Computed values

At the rev-vdW-DF2//r²SCAN+rVV10 level, benzaldehyde adsorbed on hydroxylated anatase TiO2(001), with 4.7 terminal OH per nm² (intact molecule, surface coverage 0.78 nm^-2) (remark: not checked against measurements; the real surface's reconstruction is left out) shows an E_slab+ads − E_slab − E_ads,free of -0.85 eV.

According to DFT-PBEsol, antipolar orthorhombic (Pbca) ZrO2 with Sn on 18.8% of the cation sites (stress-free, one quasi-random Zr26Sn6O64 cell) (remark: not checked against measurements) has a calculated electronic band gap (counting any defect levels) of 3.27 eV.

At the RPBE//rev-vdW-DF2 level, CH3CH2C* on Ru(0001) (remark: the same calculation in rev-vdW-DF2 missed its lab check) shows an E_form using CH4 gas and H2 gas as references of 2.33 eV.

According to r²SCAN+rVV10, the reaction HfCp(NMe2)3 → C11H22HfN3* + H* (by C-H scission; HfCp(NMe2)3 = (cyclopentadienyl)tris(dimethylamido)hafnium) at a full inhibitor layer of 1,3-dimethylimidazol-2-ylidene (bound by IMe → C5H7N2* + ½ H2; 3.4 per nm²) on bare Cu(111) (1.48 nm² cell) (remark: not checked against measurements; the inhibitors move aside, over an unknown barrier) has an energy of the transition state with respect to the separated reactants of 0.99 eV, an energy barrier with respect to the adsorbed state of 1.82 eV and a change in transition-state energy due to the inhibitor (inhibited − uninhibited, most favorable site on each) of 1.64 eV.